## Pt8CuCo (Cmmm, no. 65)
DFT-PBEsol results
energy of mixing from CoPt4 and CuPt4 in the I4/mmm structure: 25.15 meV/atom
Poisson's ratio (Hill average): 0.369
longitudinal speed of sound in a polycrystal: 4.318 km/s
transverse speed of sound in a polycrystal: 1.966 km/s
elastic Debye temperature: 271.9 K